DFT results

Task: estimate the HSE06@PBE result for Si substituting for N (site 1 of 2) in AsPN2F4 (Cm) (1 in 6) (remark: doubtful).
Answer: theoretical widest band gap in the vicinity of the Fermi level 1.782 eV